| crystal | case | functional | remark | log10 of the rate constant of molecular desorption in s⁻¹ (150 °C) |
|---|---|---|---|---|
| methylated a-SiO2 (SiOCH model) with 2.8 Si-CH3 and 1.4 OH per nm² | dicarbonyl(cyclopentadienyl)(ethyl)ruthenium adsorbed on a full inhibitor layer of (dimethylamino)trimethylsilane (bound by SiMe3(NMe2) + H* → SiC3H9* + C2H7N; 0.7 per nm²), lateral cell area: 1.45 nm² | transition-state theory on rev-vdW-DF2//r²SCAN+rVV10 | not checked against measurements; one patch of a glass that a learned potential made; the slab may have a lower form; with estimated vibrations | 12.5 |